First-principles data

compound	space group	case	theory	difference between the highest and lowest coefficients of linear thermal expansion along the lattice axes over 300–1200 K, from molecular dynamics with a universal machine-learning interatomic potential [10⁻⁶/K]
LuScPt2In	P42/mnm	temperature: 1200	PET-MAD	14.2